[hybrid DFT (HSE06)] β-Ga2O3 (C2/m), interstitial beryllium, in the lowest form on its migration path (remark: not checked against measurements): lowest principal value of the elastic dipole (positive if it expands the crystal) (charge +2, Fermi level at the valence band top) = -1.6 eV, middle principal value of the elastic dipole (positive if it expands the crystal) (charge +2, Fermi level at the valence band top) = 3.0 eV, highest principal value of the elastic dipole (positive if it expands the crystal) (charge +2, Fermi level at the valence band top) = 9.4 eV
[harmonic transition-state theory on RPBE//rev-vdW-DF2] the reaction dmbd* → CH3C(CH)C(CH2)CH3* + H* on Ru(0001), dmbd: 2,3-dimethylbutadiene: log10 of the forward rate constant in s⁻¹ (200 °C) = 11.5, log10 of the forward rate constant in s⁻¹ (300 °C) = 11.8, log10 of the forward rate constant in s⁻¹ (400 °C) = 12.0, log10 of the backward rate constant in s⁻¹ (300 °C, per site at unit coverages) = 7.3, log10 of the reaction probability per collision from the gas (300 °C) = -0.5
[LAK + Boltzmann transport with a constant mean free path] Sn2Rh (Cmce), r2SCAN structure, axes b < c < a (remark: not checked against measurements): transverse orbital magnetoresistance Δρ/ρ (averaged over three axes, with field times mean free path at 100 T nm) = 4.6 %, transverse orbital magnetoresistance Δρ/ρ (averaged over three axes, with field times mean free path at 1000 T nm) = 110 %, longitudinal orbital magnetoresistance Δρ/ρ (averaged over three axes, with field times mean free path at 100 T nm) = 2.4 %, longitudinal orbital magnetoresistance Δρ/ρ (averaged over three axes, with field times mean free path at 1000 T nm) = 32 %
[transition-state theory with Eckart tunneling on PW6B95-D3(BJ)//ωB97X-D3(BJ)] gas-phase ligand exchange Mo(CH2CHCH2)Cp(CO)2 + AlH3 → MoHCp(CO)2 + AlH2(CH2CHCH2) (remark: not checked against measurements; one step's saddle wasn't found in DFT; the pair may be trapped as a complex): log10 of the rate constant in cm³ molecule⁻¹ s⁻¹ (100 °C, high-pressure limit) = -23.5, log10 of the rate constant in cm³ molecule⁻¹ s⁻¹ (200 °C, high-pressure limit) = -20.0, log10 of the rate constant in cm³ molecule⁻¹ s⁻¹ (300 °C, high-pressure limit) = -18.4, log10 of the rate constant in cm³ molecule⁻¹ s⁻¹ (400 °C, high-pressure limit) = -17.5
[r²SCAN+rVV10] clean Mo(110) surface, reaction Mo(MeCp)(CO)2(NO) → O* + C8H7MoNO2* (Mo(MeCp)(CO)2(NO) = dicarbonyl(methylcyclopentadienyl)(nitrosyl)molybdenum), 1.12 nm² cell (remark: this method missed its lab check on barriers; the adsorbed molecule has a nearly broken bond): activation barrier (from the adsorbed state) = 0.05 eV
[PBEsol + Landauer transport] asymmetric 48.9° grain boundary (1 -4 0)/(-10 -2 7) (Σ51) in CsCl-type OsAl (remark: the same calculation in r2SCAN missed its lab check on pure metals' clean boundaries; a lower structure may exist): specific resistance = 1.72 fΩ m², mean electron reflection probability (incident from the (1 -4 0) grain) = 68.6 %, mean electron reflection probability (incident from the (-10 -2 7) grain) = 70.4 %, Landauer conductance per area = 0.4053 ×10¹⁵ S/m²
[PBEsol + Boltzmann transport with a constant mean free path] Ni3Sn (Pmmn), r2SCAN structure, axes a < c < b (remark: the same calculation in r2SCAN missed its lab check; the mean Hall coefficient's sign depends on the scattering that is assumed): ordinary weak-field Hall coefficient at 295 K (negative if electron-like) (field along a) = -0.167 ×10⁻¹⁰ m³/C, ordinary weak-field Hall coefficient at 295 K (negative if electron-like) (field along b) = -1.78 ×10⁻¹⁰ m³/C, ordinary weak-field Hall coefficient at 295 K (negative if electron-like) (field along c) = 0.545 ×10⁻¹⁰ m³/C, ordinary weak-field Hall coefficient at 295 K (negative if electron-like) (averaged over directions) = -0.469 ×10⁻¹⁰ m³/C
[HSE06 on r²SCAN geometries] Sn-doped 3C-SiC (F-43m) with 3.7% of the C sites substituted (1.8×10²¹ cm⁻³), periodic array of neutral dopants, at the undoped r2SCAN lattice, no spin-orbit coupling (remark: not checked against measurements): band velocity relative to the undoped band's (corrected for the array's band folding, conduction band, at the level that one electron per dopant would reach) = 0.99, spectral weight kept by the unfolded band (conduction band, at the level that one electron per dopant would reach) = 84 %, share of the band on Sn (conduction band, at the level that one electron per dopant would reach) = 5.8 %, share of the band on the replaced atom before doping (conduction band, at the level that one electron per dopant would reach) = 1.2 %
[r²SCAN on r²SCAN+rVV10 geometries] α-cristobalite SiO2(101) with 4.9 single silanols per nm², Hf atom (in C4H14HfN3; bonded to 3 N, and to 2 O of the surface) of the adsorbed product of the step O-Hf(C5H5)(NMe2)2* + NH3 → O-Hf(NH2)(NMe2)2* + CpH (earlier: HfCp(NMe2)3 binds at O-H and loses NMe2 as HNMe2), coverage 0.61 per nm² (remark: the product may have lower forms): Bader charge of Hf (ground state) = 2.44 e, Bader charge of Hf (with the core hole, counting its charge) = 2.49 e, adsorbate's gain of Bader electrons with the core hole (which overstates the charge transfer) = 0.22
[HSE06 on r²SCAN geometries] InGaZnO4 in a low-density amorphous state at 5.24 g/cm³, O atom (bonded to 2 In, 1 Ga and 1 Zn; 2.86 Å from the defect) at an O vacancy holding one H (charge +1; as H on metal; the missing O was bonded to 2 In and 2 Zn; nearest metals Zn at 1.7 Å, In at 2.3 Å, Zn at 2.4 Å, In at 2.8 Å and Zn at 4.3 Å) (remark: such values missed their lab check; a learned potential made the glass; includes a lasting rearrangement of the glass): quadrupole coupling C_Q of ¹⁷O = 2.68 MHz
[DFT (PBEsol)] perovskite BaTiO3 with 1 Y for Ti and 1 Ta for Ti in 8 formula units, lowest arrangement found, stress-free, space group Cm, pseudocubic axes a ≤ b ≤ c (remark: the same calculation in r2SCAN+rVV10 missed its lab check; the cell is polar, so this may be a frozen ferroelectric's response): soft-mode frequency along a = 130 cm-1, soft-mode frequency along b = 130 cm-1, soft-mode frequency along c = 149 cm-1, soft-mode share of the ionic permittivity along a = 0.14, soft-mode share of the ionic permittivity along b = 0.14, soft-mode share of the ionic permittivity along c = 0.38
[a collision-limit estimate on PBE0-D3(BJ)] gas-phase reaction AlCl2(NHMe) → AlCl2 + NHMe (remark: not checked against measurements): log10 of an upper bound on the high-pressure rate constant in s⁻¹ (200 °C) = -24.5, log10 of an upper bound on the high-pressure rate constant in s⁻¹ (300 °C) = -16.9, log10 of an upper bound on the high-pressure rate constant in s⁻¹ (400 °C) = -11.6
[PBE0-D3(BJ)/SMD//B3LYP-D4] Si-Ge cleavage by aqueous HO2⁻ (O-O bond preserved) in a Si(GeH3)(OH)2-GeH3 cluster representing SiGe, 3 further explicit waters, etchant at 1 mol/L, associative path (remark: this method missed its lab check; the change with temperature is unreliable; ωB97M-V's barriers for Ge and SiGe are far above those from measured etch rates): log10 of the Eyring rate per bond in s⁻¹ (80 °C, 1 mol/L of etchant) = 5.9
[ωB97M-V//ωB97X-D3(BJ)] gas-phase reaction HfCp2Cl2 + SiH(OSiH3)3 → Hf(Si(OSiH3)3)Cp2Cl + HCl, second reactant: a molecular model of a hydride; surface modeled: silica: Eckart tunneling factor at the highest transition state (100 °C) = 1.3, Eckart tunneling factor at the highest transition state (200 °C) = 1.2, Eckart tunneling factor at the highest transition state (300 °C) = 1.1, Eckart tunneling factor at the highest transition state (400 °C) = 1.1
[DFT (r2SCAN)] monoclinic HfO2 (P21/c), silver dopant on a hafnium site, net spin 1 μB at charge 0 and 0 μB at charge -1 (remark: one charge is never the lowest (negative U); the host also self-traps holes; from an extrapolated curve; such barriers missed their lab check, and real ones can be far lower): classical capture barrier from the configuration-coordinate curves (hole capture at charge -1) = 0.08 eV, Marcus capture barrier (hole capture at charge -1) = 0.11 eV
[PBEsol + Landauer transport] the hcp Ru(0001) / 7.3 C atoms per nm² / CsCl-type NiAl(110) junction, listed from the bottom up, matched at 13:7 surface cells, strained by up to 1.1%, close-packed rows parallel (remark: the same calculation in r2SCAN missed its lab check on sharp joins of pure metals; an idealized interface; a lower structure may exist): specific resistance = 0.938 fΩ m², mean electron reflection probability (incident from the lower Ru) = 65.4 %, mean electron reflection probability (incident from the upper NiAl) = 43.7 %, Landauer conductance per area = 0.5817 ×10¹⁵ S/m²